crystal, space group, method, result
ZrPbO4, "Pnc2, No. 30", r²SCAN, crystallographic density Dx 7.70 g/cm3; energy of cohesion 5.62 eV/atom
Sr2PbO4-type dicadmium stannate, -, "a photodiode's simulation (drift-diffusion, with HSE06's gap and AMSET on r²SCAN's bands)", photodetector bandwidth 17.22 GHz; bandwidth × quantum efficiency 17.22 GHz; saturation photocurrent per unit area 1830.4 A/cm²; quantum efficiency at a wavelength of 266 nm 100 %